Simulation summary

Within LC-ωPBE-D3(BJ)/SMD//B3LYP-D4, Si–H oxidation in SiH(SiH3)2–H (Si cluster model) by Br2(aq) (oxidation by a one-step mechanism, 1 mol dm⁻³ etchant, 3 explicit water molecules added) (remark: this method missed its lab check; no saddle was found, so a constrained structure stands in for it) is found to have a Gibbs energy of the transition state relative to the separated reactants (Si-O forms, H-Br forms, Si-H breaks, Br-Br breaks and H transfer, 25 °C) of 40.8 kJ/mol.

Within r²SCAN, interstitial Fe in diamond cubic Si in Fd-3m (neutral, 2 unpaired electrons) is found to have a d_Fe–Si (4 nearest Si) of 2.39 Å, a spring constant along the Fe–Si axis for each of the 4 nearest Si atoms of 3.2 eV/Å², a d(Fe–Si) for the 5th–10th nearest Si atoms of 2.73 Å and a Fe–Si stretching force constant for the 5th to 10th nearest Si atoms of 0.9 eV/Å².